G0W0@ωB97X-D3(BJ)//ωB97X-D3(BJ) predicts that gaseous GaMe2(iPr-amd) (name: (N,N'-diisopropylacetamidinato)dimethylgallium) has a binding energy of occupied level 1 (counted from the highest, with levels of like energy grouped) of 7.8 eV.